Calculated properties

Compound & Case & Functional & Remark & C_Q(¹⁷O) [MHz] & EFG tensor asymmetry \\
\hline
amorphous-phase InGaZnO$_4$ & O atom (bonded to 2 In, 1 Ga and 1 Zn; 2.52 Å from the defect) at an O vacancy holding one H (charge +1; as H on metal; the missing O was bonded to 2 In, 1 Ga and 1 Zn; nearest metals Ga at 2.0 Å, In at 2.3 Å, Zn at 2.3 Å, In at 2.4 Å and Zn at 3.3 Å) & r2SCAN & such values missed their lab check; a learned potential made the glass & 1.88 & 0.32 \\